At the r2SCAN+rVV10 level, Sr2Sb in I4/mmm shows an energy of formation of -1.06 eV per atom.